Zn vacancy with added 2 H near the interface of amorphous Al2O3 on ZnO(11-20), depth in ZnO = 2.3 Å, relative to interface 1
functional: DFT (r2SCAN)
remark: one site in one model; shallow levels aren't counted
stable charge state across the ZnO band gap: 0.00 e